| Compound | Case | Functional | Remark | +2/+1 trap level above the valence band edge of 4H-SiC [eV] | -1/-2 trap level above the valence band edge of 4H-SiC [eV] |
|---|---|---|---|---|---|
| interstitially incorporated C close to where the SiO$_{2}$ film meets the 4H-SiC(1$\bar{1}$00) substrate | 2.4 Å from interface 1 inside 4H-SiC, 1 C + 2 Si bonds in charge state +2, 1 C + 3 Si in charge state -2 | HISS | one site in one model; its depth differs with its charge; the same calculation in HSE06 missed its lab check | 1.00 | 3.37 |